DFT results

When ScSb3Se4Te2 (space group Cm, No. 8) is calculated with rev-vdW-DF2, the unit-cell parameter a is 19.63 Å, the b is 4.063 Å, the lattice parameter c is 7.215 Å, the calculated density is 5.700 g/cm3, the mean nearest-neighbor separation is 2.787 Å and the β angle of the conventional unit cell is 96.44 deg.
When Lu2OS2 (space group P2_1/c, No. 14) (at 2.5 GPa) is calculated with DFT (r2SCAN), the unit-cell parameter a is 8.054 Å, the b is 6.710 Å, the lattice parameter c is 6.695 Å, the calculated density is 8.012 g/cm3, the mean nearest-neighbor separation is 2.387 Å and the shortest bond length from Lu to its first coordination sphere is 2.189 Å.
Measurements on MnGeO3 (R-3) find a = 5.015 Å (ilmenite, high-pressure phase). Measurements on MnGeO3 (orthopyroxene, Pbca) find a density of 4.777 g/cm³ (calculated from lattice constants, X-ray diffraction). When MnGeO3 ilmenite is calculated with DFT (r2SCAN), the unit-cell parameter a is 5.017 Å, the lattice parameter c is 14.37 Å, the calculated density is 5.585 g/cm3, the mean nearest-neighbor separation is 1.919 Å, the shortest bond length from Mn to its first coordination sphere is 2.085 Å and the longest Mn–neighbour distance in the first coordination sphere is 2.326 Å.
We ran DFT-PBEsol on CdCo (space group P6/mmm, No. 191) (ferromagnetic alignment) and found that its unit-cell parameter a is 5.059 Å, its lattice parameter c is 4.534 Å, its calculated density is 8.493 g/cm3 and its mean nearest-neighbor separation is 2.585 Å.
When Pt4Co5 (space group I4/mmm, No. 139) is calculated with DFT (r2SCAN), the unit-cell parameter a is 7.861 Å, the lattice parameter c is 3.797 Å, the calculated density is 15.21 g/cm3 and the mean nearest-neighbor separation is 2.494 Å.
When Mg2Ge5ZnO8 (space group P4mm) (at 1 GPa) is calculated with r2SCAN+rVV10, the unit-cell parameter a is 3.721 Å, the lattice parameter c is 15.33 Å, the calculated density is 4.736 g/cm3, the mean nearest-neighbor separation is 2.019 Å, the shortest bond length from O to its first coordination sphere is 1.897 Å and the longest O–neighbour distance in the first coordination sphere is 2.119 Å.
When C4H9PO4Se (space group Pc, No. 7) (at 2 GPa) is calculated with HSE06+D3, the unit-cell parameter a is 6.886 Å, the b is 5.005 Å, the lattice parameter c is 13.11 Å, the calculated density is 2.018 g/cm3, the mean nearest-neighbor separation is 1.250 Å and the shortest bond length from Se to its first coordination sphere is 1.927 Å.
When AlIn7Sb8 (space group Pmm2, No. 25) is calculated with DFT (r2SCAN) (remark: doubtful: the cell's symmetry or starting geometry may have kept it from a lower structure), the unit-cell parameter a is 5.727 Å, the b is 5.970 Å, the lattice parameter c is 12.88 Å, the mean nearest-neighbor separation is 2.992 Å, the shortest bond length from In to its first coordination sphere is 2.993 Å and the longest In–neighbour distance in the first coordination sphere is 3.790 Å.
We ran DFT (r2SCAN) on Ga2Sc3N5 (space group I-4m2, No. 119) (-2.4% equibiaxial strain in (001)) and found that its unit-cell parameter a is 3.260 Å, its lattice parameter c is 24.42 Å, its calculated density is 4.406 g/cm3, its mean nearest-neighbor separation is 2.026 Å, its shortest bond length from N to its first coordination sphere is 1.968 Å and its longest N–neighbour distance in the first coordination sphere is 2.087 Å.
We ran DFT (r2SCAN) on Ge2Si3C2 (space group R3m, No. 160) (at 3 GPa) and found that its unit-cell parameter a is 3.408 Å, its lattice parameter c is 61.01 Å, its calculated density is 4.116 g/cm3, its mean nearest-neighbor separation is 2.034 Å, its shortest bond length from Ge to its first coordination sphere is 1.968 Å and its longest Ge–neighbour distance in the first coordination sphere is 2.353 Å.
We ran DFT (r2SCAN) on CrAg2Se2F (space group Pmmn, No. 59) (in the ferromagnetic phase) and found that its unit-cell parameter a is 3.691 Å, its b is 4.970 Å, its lattice parameter c is 12.00 Å, its calculated density is 6.709 g/cm3 and its mean nearest-neighbor separation is 2.500 Å.
When Si2GeSn (space group P2/m) (+1% biaxial strain in the (010) plane) is calculated with DFT (r2SCAN), the unit-cell parameter a is 7.139 Å, the b is 4.053 Å, the lattice parameter c is 7.181 Å, the calculated density is 4.197 g/cm3, the mean nearest-neighbor separation is 2.472 Å and the shortest bond length from Ge to its first coordination sphere is 2.435 Å.
When Cd4S3Se (space group P3m1, No. 156) is calculated with DFT-PBEsol, the unit-cell parameter a is 4.175 Å, the lattice parameter c is 13.61 Å, the calculated density is 5.048 g/cm3 and the mean nearest-neighbor separation is 2.542 Å.
In experiments on Sb2Se2Te (tetradymite type, R-3m) at ambient pressure, a = 4.115 Å. When Sb2Se2Te (space group R-3m) (at 1 GPa) is calculated with HSE06+D3, the unit-cell parameter a is 4.070 Å, the lattice parameter c is 29.05 Å, the calculated density is 6.324 g/cm3, the mean nearest-neighbor separation is 2.847 Å, the shortest bond length from Te to its first coordination sphere is 3.112 Å and the longest Te–neighbour distance in the first coordination sphere is 3.112 Å.
When Fe7CoB4 (space group Amm2, No. 38) (at 3 GPa) is calculated with DFT-PBEsol, the unit-cell parameter a is 7.002 Å, the b is 4.133 Å, the lattice parameter c is 7.033 Å, the calculated density is 8.046 g/cm3, the mean nearest-neighbor separation is 2.094 Å and the shortest bond length from Fe to its first coordination sphere is 2.117 Å.
We ran DFT-PBEsol on AuFeY2 (space group P4/mmm, No. 123) (-1.5% equibiaxial strain in (001)) and found that its unit-cell parameter a is 3.355 Å, its lattice parameter c is 7.069 Å, its calculated density is 8.987 g/cm3, its mean nearest-neighbor separation is 2.912 Å, its shortest bond length from Au to its first coordination sphere is 3.059 Å and its longest Au–neighbour distance in the first coordination sphere is 3.534 Å.